First-principles data

Within hybrid DFT (HSE06), Te_As-V_Ga in zinc blende GaAs (charge -1, spin 1/2, about Cs symmetry, nucleus: Te with 3 Ga at 2.63 to 2.65 Å, part of the defect, 3.71 Å from the atom with the most spin) (remark: sensitive to the k-mesh; rough, as it's sensitive to the k-mesh; the isotropic part lacks core polarization; in a test radical the isotropic part was over 25% off the all-electron value) is found to have a ¹²⁵Te isotropic hyperfine coupling constant A_iso of -1.86 MHz and an anisotropic ¹²⁵Te hyperfine constant b (A∥ = a + 2b) of -9.22 MHz. the product complex of the vapor-phase ligand redistribution NbF5 + SiCl(CH3)3 → NbClF4 + SiF(CH3)3 (singlet spin state) was studied in ωB97X-D3(BJ), where its ΔS(298 K, 1 bar) relative to separated reactants equals -149.6 J/(mol K) and its total Hirshfeld charge of the reactant 1 fragment equals -0.09 e. a single Ru adatom on the Ta(110) surface whose outermost layer is one-quarter Pb was studied in RPBE (remark: not checked against measurements; the added element's arrangement is assumed), where its Ea (exchange mechanism, adatom with surface atom) equals 0.709 eV. Sc at the Mo/α-Al2O3 coincidence phase boundary, (110) plane of Mo against the Al-terminated (0001) plane of α-Al2O3 (solute replacing the most compressed Mo atom, one per 0.77 nm², 11:4 surface-cell coincidence, 7.1° rotation, strain on Al2O3 2.4% and -3.9%) was studied in DFT (r2SCAN) (remark: not checked against measurements; an idealized interface, with no sites tried inside the Al2O3; the cell's two interfaces act on each other across the thin layer), where its solute binding energy relative to a substitutional site in bulk Mo, negative if bound equals -1.29 eV. Ni on Si's site in zinc-blende SiGe [F-43m] (an ordered alloy, charge -1, spin 1/2, about Cs symmetry, nucleus: Ni with 4 Ge at 2.29 to 2.35 Å, part of the defect and with the most spin) was studied in DD-PBE0 on HSE06 geometries (remark: not checked against measurements; not the lowest state that a search found; not HSE06's ground state), where its nickel-61 quadrupolar coupling constant CQ equals -31.7 MHz. Within r²SCAN+rVV10, the etch step (*Ge)2GeI2 + HI(g) → (*Ge)GeI3 + *GeH (HI breaking the Ge-Ge back bond; once the site has reacted with 1 HI) on Ge(100)-(2×1), with one H on each dimer atom (1.28 nm² cell) is found to have a Δμ⊥ per cell (initial surface → TS, outward positive) of -0.32 e Å, a Hirshfeld partial charge on the reacting iodine in the transition state of -0.25 e, a Hirshfeld partial charge on the reacting hydrogen in the transition state of -0.06 e and an outward dipole moment of the cell with the products adsorbed, relative to the unreacted surface of -0.16 e Å. Within ωB97M(2) with measured sublimation enthalpies, the reaction Co(CO)3(NO)(g) + 3/2 O2(g) → Co(s) + 3 CO2(g) + NO(g) (remark: the same calculation in ωB97M-V missed its lab check) is found to have a ΔrH(298 K) of -4.44 eV. the fourth transition state in the aqueous cleavage of the Si-O bond of Si(NH2)2(OH)-OSiH3 (a cluster model of silicon oxynitride) by H3PO4 with H3O⁺ (3 further explicit waters, etchant at 1 mol/L, its parts already together, associative path; at this point: H transfer) was studied in B3LYP-D4/C-PCM, where its length of the Si–O bond to the leaving group equals 1.626 angstrom and its abs(ν_imag) equals 574 cm-1. Within r²SCAN+rVV10 on rescaled rev-vdW-DF2 geometries, O ingress at the Si-terminated (10-12) face of NbSi2 (1.0 O atoms/nm², from the lowest-energy site within 2.15 Å below the surface to the lowest-energy site at a depth of 2.15–4.3 Å) (remark: not checked against measurements; a lower route may have been missed; not the effective barrier, as the route passes a lower minimum that would trap the atom) is found to have an energy of the saddle point relative to the starting site, without zero-point energy of 1.47 eV. Within HSE06 on r²SCAN geometries, a Zn atom (neighbours O at 1.90 and 1.95 Å; nearest metal Ga at 2.82 Å; 1.78 Å from the defect) at an O vacancy with one H 3.4 Å away (charge 0; as H on metal; the missing O was bonded to 1 Ga and 3 Zn; the metals nearest to the vacant site are Zn at 1.8 Å, Ga at 1.8 Å, Zn at 2.9 Å, Zn at 3.4 Å and Zn at 3.4 Å) in amorphous In-Ga-Zn-O (In:Ga:Zn = 1:1:2) (remark: not checked against measurements; a learned potential made the glass; the isotropic part lacks core polarization; this form is never the stable one in HSE06) is found to have a contact hyperfine coupling to the Zn-67 nucleus of 273 MHz, a smallest-magnitude principal component of the zinc-67 hyperfine interaction of 260 MHz, a ⁶⁷Zn hyperfine principal value (intermediate in magnitude) of 266 MHz and a ⁶⁷Zn hyperfine tensor eigenvalue of greatest magnitude of 293 MHz. La on Si's site near the interface of SiO2 on Si(001) (model 3) (d = 2.0 Å from interface 2 into a-SiO2, local coordination 4 × O) was studied in DFT (r2SCAN) (remark: one site in one model; shallow levels aren't counted), where its equilibrium charge state for any Fermi level position in the Si gap equals -1 e. Within PBEsol ΔSCF on HSE06 geometries, an O atom (bonded to 1 Si at 1.62 Å and 2 Hf at 2.19 to 2.23 Å; 2.3 Å from the defect's centre; at the interface) at an O vacancy (charge +1; spin moment 1 μB; 0.7 Å into the monoclinic HfO2 from the interface) in a stack of m-HfO2(001) on a-SiO2 (remark: atoms' shifts narrowly missed their lab check; one small model of the interface) is found to have an O 1s initial-state BE shift relative to the average for atoms inside pristine monoclinic HfO2 of 0.75 eV and a final-state relaxation contribution to the O 1s BE shift relative to the average for atoms inside pristine monoclinic HfO2 of 0.62 eV. Within r²SCAN with HSE06 band edges, the Br_O defect in ZrHfO4 [P-1] (ordered alloy, 2i site coordinated by 1 Hf, 2 Zr and 1 O, mean distance 2.20 Å) (remark: this method missed its lab check on levels) is found to have a ZPL (e⁻ capture at q = +3) of 4.24 eV, a lattice reorganization energy λ (e⁻ capture, initial q = +3) of 2.54 eV, a ⟨ħω⟩ (e⁻ capture, initial q = +3) of 50 meV, a lower bound on the Huang–Rhys factor S for electron capture in charge state +3 of 50.3, a classical electron capture barrier for charge state +3 of 0.28 eV and a PL FWHM (300 K, electron capture, initial charge +3) of 0.97 eV. Within BEEF-vdW on rev-vdW-DF2 geometries, an ordered monolayer of the phosphonic acid C18H39O3P (R-PO(OH)2 → RPO3H* + H*, R = octadecyl, H* on a surface anion) on pristine (0001) surface of hexagonal La2O3 (remark: not checked against measurements; a small difference, which magnifies errors; at one density or more, protons moved, so the layer isn't quite the equation's product; at one density or more, includes a rearrangement of the surface) is found to have a grafting energy per additional molecule between grafting densities of 2.99 and 3.74 nm⁻² (negative = favourable) of -2.9 eV and a grafting energy per additional molecule between grafting densities of 3.74 and 4.99 nm⁻² (negative = favourable) of 3.8 eV. An O atom (neighbours In at 2.18 Å (which has 6 O), In at 2.18 Å (5 O), In at 2.19 Å (6 O), In at 2.30 Å (6 O)) in In-Zn-O in the amorphous phase (In:Zn at. ratio 2:1) (pristine, quenched model 1, 1 eV broadening, energies calibrated against the measured ZnO peak) was studied in r²SCAN with a full core hole (remark: not checked against measurements; a learned potential made the glass), where its X-ray absorption cross-section σ at O K-edge peak 1 of 2 equals 1.49 Mb and its peak absorption cross section at the oxygen K edge (2nd peak out of 2) equals 0.63 Mb. The ligand transfer F* + BCl3 → Cl* + BFCl2, which hands Cl to a top Sc atom (originally bonded to 5 F; already with 1 Cl in place of as many F) on fivefold site of ScF3(100) (1.62 nm² surface cell) was studied in r²SCAN+rVV10 (remark: this method missed its lab check on barriers; a higher saddle may lie on the way; a lower path may exist; other bonds change too; the barrier may be largely the molecule's release from another site; the saddle covers only part of the step; the saddle may be that of another motion), where its ΔE‡ relative to the adsorbed state equals 0.96 eV, its saddle-point energy relative to the separated reactants equals -0.44 eV and its reverse activation barrier relative to an intermediate equals 0.79 eV. The Se_O defect in monoclinic HfO2 (charge -1, spin 1/2, on the O site with 3 Hf at a mean 2.08 Å, about C1 symmetry, nucleus: Hf with 7 O at 2.05 to 2.24 Å, 3.48 Å from the atom with the most spin) was studied in r²SCAN on HSE06 geometries, where its net spin within the atom's Voronoi cell equals 0.015 electrons. Within PBEsol ΔSCF on HSE06 geometries, a Zr atom (bonded to 6 O at 2.04 to 2.31 Å; 2.5 Å from the defect's centre; 4.1 Å into the amorphous ZrO2 from the interface) at an O vacancy (charge +2; 5.6 Å into the amorphous ZrO2 from the interface) in a stack of a-ZrO2/a-Al2O3 stack (remark: atoms' shifts narrowly missed their lab check; one small model of the interface; includes a wider rearrangement of the stack) is found to have a core-level shift (CLS) of Zr 3d from its mean binding energy inside the pristine (defect-free) amorphous ZrO2 of 0.45 eV, an initial-state component of the Zr 3d binding-energy shift, referenced to the average peak position inside the pristine a-ZrO2 of 0.43 eV and a Zr 3d CLS, screening part (ref. mean line inside defect-free a-ZrO2) of 0.02 eV. Within rev-vdW-DF2, an adlayer of atomic Al on Al/Cu-terminated θ-CuAl2(101) (1.41 nm² cell) (remark: at best metastable in rev-vdW-DF2) is found to have an eΦ at an adsorbate coverage of 17.1 per nm² of 4.14 eV and a mean atoms-in-molecules (Bader) net charge per adsorbate at 17.1 per square nanometre of 0.11 e. Within hybrid DFT (HSE06), a Si vacancy near the interface of Si3N4 on Si(001) (5.4 Å into the Si from interface 1, at a site bonded to 4 Si) (remark: one site in one model) is found to have an integrated spin density in charge state 0 of 0.00 μ_B and a d_min(Si–Si) across the vacancy, q = 0 of 2.72 angstrom. Within r²SCAN with semicore states, an O atom (bonded to 4 In at 2.13 to 2.25 Å) in In-Ga-O in the amorphous phase (In:Ga at. ratio 2:1) (defect-free, melt-quenched sample 5) (remark: such values missed their lab check; a learned potential made the glass) is found to have a ¹⁷O C_Q of -1.79 MHz. The reaction W-O + HBr → W-Br + H-O of one molecule with one W-O bond in amorphous phase of WO3 (at one 1.7 Å bond picked for a low transition state, with the attacked W bonded to 5 O, and the leaving O to 1 W) was studied in PBE0-D3(BJ) on r²SCAN+rVV10 geometries (remark: barely checked against measurements; a learned potential made the glass; its cells are open ones, with large voids; probably about 0.2 eV too low, to judge by coupled cluster on molecules; the search is unsure in glasses with a metal; the attacked bond doesn't fully break), where its barrier height ΔE‡ relative to the infinitely separated molecule and glass equals -0.05 eV and its transition-state energy above the molecule's lowest state beside the bond equals 0.39 eV. Within DFT (r2SCAN), diffusion of interstitial phosphorus in hexagonal AlTi2C [P63/mmc] (rate-limiting saddle for three-dimensional diffusion, P bonded to 3 Ti and 3 Al, with host C atoms pushed off their ideal sites) is found to have a shortest P-Ti interatomic distance of 2.18 angstrom, a shortest P-Al interatomic distance of 2.37 angstrom, a separation between P and the nearest non-vacant Ti site of the ideal lattice of 1.74 angstrom, a distance from P to the nearest C vacancy of 1.8 angstrom and a P jump distance of 3.14 angstrom. Within HSE06 ΔSCF on r²SCAN geometries, an O atom (neighbours Zn at 1.98 Å (which has 4 O), In at 2.08 Å (5 O), Zn at 2.28 Å (5 O), In at 2.30 Å (5 O); 2.66 Å from the defect) at interstitial H (charge -1; as H on metal; nearest metals Zn at 1.6 Å, In at 1.9 Å, In at 3.1 Å, In at 3.3 Å and Zn at 3.5 Å) in amorphous In-Ga-Zn oxide (In:Ga:Zn = 2:1:3) (remark: not checked against measurements; a learned potential made the glass; usually not the lowest form at this charge; without the cell's charged background, about 0.2 eV higher per unit of positive charge) is found to have an O 1s core-level shift (CLS) from the mean O binding energy in the pristine film of -0.57 eV. Within DD-PBE0 on HSE06 geometries, Y_Al-H_i in sapphire (Al2O3) (charge 0, spin 1/2, about C1 symmetry, nucleus: Al with 6 O at 1.87 to 1.97 Å and 1 H at 1.91 Å, 1.91 Å from the atom with the most spin) (remark: this charge is never the stable one; the sign means little, as η is near 1) is found to have an e²qQ/h of ²⁷Al of -1.77 MHz. Within TASK on r²SCAN geometries, GaAlAs2:Be (P-4m2, [Be] = 3.4×10²⁰ cm⁻³, 3.12% of Al sites) (ordered alloy, periodic dopants in charge state q = 0, undoped lattice parameters from r2SCAN, w/o SOC) (remark: not checked against measurements) is found to have a zone-folding-corrected Fermi velocity ratio vF(doped)/vF(undoped band) of 0.99, a spectral weight retained by the unfolded band at EF of 97 %, a site-projected band weight on Be (Fermi surface) of 0.5 % and a wavefunction weight of the undoped band on the replaced atom at kF of 0.2 %. Within HSE06 on r²SCAN geometries, an added yttrium atom in sp²-hybridized amorphous BN (defect charge +3, EF at mid-gap, mean over cells (lowest-energy site in each)) (remark: not checked against measurements; the glass is a bond-switching model; the glass settled further in some cells) is found to have a solution energy relative to a free Y atom of -4.98 eV. the surface step Si2H6* → SiH3SiH2* + H* on the Ni termination of δ-Ni2Si(100) (cell axes b < a < c) covered beforehand with 5.7 CO per nm² (surface cell area 1.05 nm²) was studied in harmonic transition-state theory on r²SCAN+rVV10//rev-vdW-DF2 (remark: the same calculation in rev-vdW-DF2 missed its lab check on clean surfaces' barriers; the layer rearranges into a higher form than its reference, and a lower one may exist), where its common logarithm of the rate constant of the back reaction in s⁻¹ per site, at 300 °C and unit coverages equals 9.0. gaseous Hf(MeCp)(NMe2) (name: (dimethylamido)(methylcyclopentadienyl)hafnium) was studied in G0W0@ωB97X-D3(BJ)//ωB97X-D3(BJ) (remark: not checked against measurements; a ground state's spin is unsure; spin-contaminated), where its binding energy of occupied level 13, counted from the highest, with levels of like energy grouped equals 14.7 eV, its binding energy of occupied level 14, counted from the highest, with levels of like energy grouped equals 15.2 eV, its binding energy of occupied level 15, counted from the highest, with levels of like energy grouped equals 16.8 eV, its binding energy of occupied level 16, counted from the highest, with levels of like energy grouped equals 17.7 eV, its binding energy of occupied level 17, counted from the highest, with levels of like energy grouped equals 18.1 eV and its binding energy of occupied level 18, counted from the highest, with levels of like energy grouped equals 19.5 eV. Within PBEsol ΔSCF on r²SCAN+rVV10 geometries, an F atom (bonded to B; one of 2 alike) of intact adsorbed BF3 on bare, unpassivated (10-10) GaN (coverage 1.01 × 10¹⁴ cm⁻²) (remark: its lab check passed, but had no case like this; partly dissociated, with a bond stretched by over 18%) is found to have a binding energy Eb of the fluorine 1s level with respect to the vacuum level of the surface without adsorbates (calibrated to one measured line) of 690.49 eV. A free-standing (110) nanofilm (thickness 1.25 nm) of cubic Al2Pt [Fm-3m] (6-layer slab) was studied in RPBE on rescaled r²SCAN geometries, where its density of states at the Fermi level equals 0.447 states/(eV atom). Within G0W0@ωB97X-D3(BJ)//ωB97X-D3(BJ), gaseous Fe(CO)3(NCMe) (name: (acetonitrile)tricarbonyliron) (remark: not checked against measurements) is found to have a binding energy of occupied level 13, counted from the highest, with levels of like energy grouped of 17.8 eV, a binding energy of occupied level 14, counted from the highest, with levels of like energy grouped of 18.4 eV, a binding energy of occupied level 15, counted from the highest, with levels of like energy grouped of 18.5 eV, a binding energy of occupied level 16, counted from the highest, with levels of like energy grouped of 26.1 eV, a binding energy of occupied level 17, counted from the highest, with levels of like energy grouped of 30.1 eV and a binding energy of occupied level 18, counted from the highest, with levels of like energy grouped of 33.6 eV.